Computed values

Formula, Symmetry, System, Functional, Remark, Result
Cd5S3Te2, Cm, "As substituting for S (site 2 of 3), 1 in 9", N12, "doubtful: the moment doesn't fit the electron count, so bands are partly filled on this k-mesh", total magnetization of the cell 0.553 μ_B; largest local magnetic moment (spin contribution) 0.097 μ_B
orthorhombic iron disilicide, -, "silver substituting for iron (site 2 of 2), substitution level 1/8", DFT-r2SCAN, -, total magnetization of the cell 3 μ_B; largest local magnetic moment (spin contribution) 0.882 μ_B
Pb2HgSr4, "R-3m, no. 166", "scandium substituting for strontium (7-fold site), substitution level 1/16", MS-B86bl, "doubtful: the moment doesn't fit the electron count, so bands are partly filled on this k-mesh", total magnetization of the cell 0.557 μ_B; largest local magnetic moment (spin contribution) 0.079 μ_B
MoMgN2, "P63/mmc, no. 194", "sodium substituting for molybdenum, substitution level 1/8", r2SCAN+D3(BJ), "doubtful: the moment doesn't fit the electron count, so bands are partly filled on this k-mesh", total magnetization of the cell 1.323 μ_B; largest local magnetic moment (spin contribution) 0.230 μ_B
TlCrOsO6, P312, "neutral Tl interstitial, 27-atom cell", DFT (LDA), "doubtful: the moment doesn't fit the electron count, so bands are partly filled on this k-mesh", total magnetization of the cell 7.182 μ_B; largest local magnetic moment (spin contribution) 1.908 μ_B
AlGa3P3Sb, "Pmm2, no. 25", "neutral aluminum antisite on the antimony site, 32-atom host supercell", r2SCAN+D4, "doubtful: the moment doesn't fit the electron count, so bands are partly filled on this k-mesh", total magnetization of the cell 0.667 μ_B; largest local magnetic moment (spin contribution) 0.081 μ_B
TlGeF2Br, "P-1, no. 2", "neutral missing bromine atom, 30-atom host supercell", rVV10, doubtful: this method may have relaxed the cell to another structure than the given one, total magnetization of the cell 1 μ_B; largest local magnetic moment (spin contribution) 0.118 μ_B
AsNbO4, P-1, "Ni substituting for As, 1 in 6", DSH, -, total magnetization of the cell 3 μ_B; largest local magnetic moment (spin contribution) 1.828 μ_B
CrAlF6, R-3, "neutral Cu interstitial, 32-atom cell", DFT-PBEsol, -, total magnetization of the cell 13 μ_B; largest local magnetic moment (spin contribution) 2.698 μ_B
Cd4Hg4S5Te3, Pm, "As substituting for Te (site 1 of 3), 1 in 6", DFT-PBEsol, "doubtful: the moment doesn't fit the electron count, so bands are partly filled on this k-mesh", total magnetization of the cell 0.666 μ_B; largest local magnetic moment (spin contribution) 0.134 μ_B
Na2SiTeO6, "R3, no. 146", "vanadium substituting for tellurium, substitution level 1/4", DFT-PBEsol, -, total magnetization of the cell 1 μ_B; largest local magnetic moment (spin contribution) 0.142 μ_B
AgInTe2 (silver indium ditelluride), "I-42d, no. 122", "hafnium substituting for silver, substitution level 1/10", DFT-r2SCAN, "doubtful: the moment doesn't fit the electron count, so bands are partly filled on this k-mesh", total magnetization of the cell 2.245 μ_B; largest local magnetic moment (spin contribution) 0.796 μ_B
Al4InCuO8, "F-43m, no. 216", "neutral interstitial fluorine atom, 28-atom host supercell", PBEsol+D3, -, total magnetization of the cell 1 μ_B; largest local magnetic moment (spin contribution) 0.489 μ_B
Ruddlesden–Popper Ti2Sr3O7, -, "rhenium substituting for strontium (9-fold site), substitution level 1/12", r2SCAN+rVV10, -, total magnetization of the cell 1 μ_B; largest local magnetic moment (spin contribution) 0.493 μ_B
CrLiK2F6, "Fm-3m, no. 225", "thallium substituting for potassium, substitution level 1/8", DFT-r2SCAN, -, total magnetization of the cell 12 μ_B; largest local magnetic moment (spin contribution) 2.838 μ_B
beta-beryllium monoxide, -, "iron substituting for beryllium, substitution level 1/16", SOGGA11, -, total magnetization of the cell 4 μ_B; largest local magnetic moment (spin contribution) 3.440 μ_B; median energy of optical transitions 12.90 eV